Calculated properties

Q: What does r²SCAN+U give for AlCrW2O8 [P2/c]?
A: The V/N is 10.3 Å3/atom.

Task: estimate the r²SCAN+rVV10 result for the (201) facet of B2Fe5 [C2/c, no. 15].
Answer: work function Φ 4.70 eV

Task: estimate the phonons at Γ and the response to a field (r²SCAN+rVV10) result for BiRbTe2 [R-3m, no. 166].
Answer: static dielectric constant used in AMSET 31.2 and effective polar optical phonon energy 15 meV

Q: What does Boltzmann equation in r²SCAN, with Zn's mass set to 24.3 give for Zn2Te3O8 [C2/c] (temperature: 300, mass of: Zn, mass: 24.3)?
A: The relative coherence contribution to the lattice thermal conductivity at room temperature (BTE, r2SCAN, one element's mass changed) is 23.95 %, the four-phonon scattering fraction for heat-carrying modes at room temperature from the Boltzmann transport equation with r2SCAN and an altered atomic mass for one element is 14.9 %, the phonon mean free path at 50% cumulative lattice thermal conductivity at room temperature (BTE, r2SCAN, one element's mass changed) is 13.8 nm, the BTE-calculated LTC along the a axis at room temperature using r2SCAN with one element assigned a different mass is 2.19 W/mK, the κ_l,b (300 K, BTE, r2SCAN, mass substitution on one element) is 1.84 W/mK and the κ_L along c at room temperature (r2SCAN BTE, mass of one atomic species changed) is 2.28 W/mK.

Task: estimate the r²SCAN+rVV10 result for the (103) facet of Ta3W2 [I4/mmm, no. 139].
Answer: surface energy σ 3.53 J m⁻²

Q: What does linear response in r²SCAN give for Ge2LaPdRh [P4/nmm, no. 129]?
A: The electron-phonon coupling strength is 0.41.

Task: estimate the r²SCAN result for Ba2Ni5Si4 [C2/m, no. 12].
Answer: ΔE_f -0.55 eV atom⁻¹

Task: estimate the Meep, on r²SCAN with the gap of HSE06 result for Al3GaN4 [Pm, no. 6].
Answer: efficiency η of a metalens zone (λ = 532 nm) 30.7 %

Q: What does r²SCAN give for Ge2KO6Sc [C2/c, no. 15]?
A: The theoretical Kane energy E_P of the lowest direct interband transition is 0.40 eV.

Task: estimate the r²SCAN result for orthorhombic calcium titanium trioxide [Pnma, no. 62].
Answer: maximum zone-center phonon frequency without the nonanalytic correction 813 cm-1, frequency of the most intense Raman mode in the 120–400 cm⁻¹ range 254 cm-1, Raman efficiency of the most intense line between 120 and 400 cm⁻¹ 88.3 10⁻⁹ per cm and steradian, area of the dominant Raman band in the 120–400 cm⁻¹ window normalised to the whole-spectrum area 17 % and differential Raman cross-section per unit volume summed over all non-LO lines between 120 and 400 cm⁻¹ 290.8 10⁻⁹ per cm and steradian

Task: estimate the an optimally tuned hybrid (PBE-based) result for AgI [P63mc].
Answer: tuned percentage of short-range HF exchange 39.8 % and quadratic spread of the Wannier function used to tune the functional 2.49 Å²

Q: What does r²SCAN give for the (001) facet of Al3BaSi [I4mm, no. 107]?
A: The surface energy σ is 0.72 J m⁻².